Within HSE06, OsGe2 (space group Cmce) is found to have a calculated band gap of 0.0 eV.